Calculated properties

Task: estimate the PBE+D2 result for Ga₄P₃N [P4̄3m] (remark: doubtful: it includes the strain energy of another functional's geometry).
Answer: formation energy -0.35 eV/atom

Q: What does r2SCAN+D3(BJ) give for ordered AlAs₀.₇₅P₀.₂₅ [P4̄3m]?
A: The formation energy is -0.63 eV/atom.